{"formula": "reaction in which the F⁻ anion splits the Si–O bond of Si(OH)3–OHf(OH)3 (a cluster model of hafnium silicate) in water", "case": "plus 3 explicit H2O, etchant conc. 1 M, proceeding associatively", "xc": "ωB97M-V/C-PCM//B3LYP-D4", "remark": "this method missed its lab check; the change with temperature is unreliable; the metal has fewer neighbors than in many solids, so may react far more easily than its film; the metal may hold too few waters; forms with a further bridge, which can be much lower, were left out", "decadic logarithm of the Eyring–Polanyi rate per bond in s⁻¹ at 80 °C with etchant at 1 mol dm⁻³": 3.1}
{"formula": "breaking of the W-O bond in a cluster model of WO3, WO2(OH)-OWO2OH, on reaction with HF2⁻ in the aqueous phase", "case": "plus 2 explicit H2O, etchant conc. 1 M, route beginning with attachment of the incoming group to the metal", "xc": "PBE0-D3(BJ)/SMD//B3LYP-D4", "remark": "this method missed its lab check; the change with temperature is unreliable; rough, as its top isn't a saddle; the metal has fewer neighbors than in many solids, so may react far more easily than its film; the metal may hold too few waters; ωB97M-V's barriers on metals are below measured ones; forms with a further bridge, which can be much lower, were left out", "decadic logarithm of the Eyring–Polanyi rate per bond in s⁻¹ at 80 °C with etchant at 1 mol dm⁻³": 7.8}
{"formula": "the aqueous cleavage of the Sn-O bond of Sn(OH)2F-OSn(OH)3 (a cluster model of SnO2) by H3PO4", "case": "3 further explicit waters, etchant at 1 mol/L, a path on which the metal first binds the new group", "xc": "ωB97M-V/C-PCM//B3LYP-D4", "remark": "this method missed its lab check; the change with temperature is unreliable; rough, as its top isn't a saddle; the metal has fewer neighbors than in many solids, so may react far more easily than its film; the metal may hold too few waters; ωB97M-V's barriers on metals are below measured ones; forms with a further bridge, which can be much lower, were left out", "decadic logarithm of the Eyring–Polanyi rate per bond in s⁻¹ at 80 °C with etchant at 1 mol dm⁻³": 1.5, "decadic logarithm of the Eyring–Polanyi rate per bond in s⁻¹ at 160 °C with etchant at 1 mol dm⁻³": 3.7}
{"formula": "the aqueous cleavage of the W-O bond of WO2(OH)-OWO2OH (a cluster model of WO3) by OH⁻", "case": "3 further explicit waters, etchant at 1 mol/L, hydrolysis", "xc": "PBE0-D3(BJ)/SMD//B3LYP-D4", "remark": "this method missed its lab check; the change with temperature is unreliable; the vibrations don't confirm a saddle; the metal has fewer neighbors than in many solids, so may react far more easily than its film; the metal may hold too few waters; ωB97M-V's barriers on metals are below measured ones; forms with a further bridge, which can be much lower, were left out", "decadic logarithm of the Eyring–Polanyi rate per bond in s⁻¹ at 80 °C with etchant at 1 mol dm⁻³": 6.8}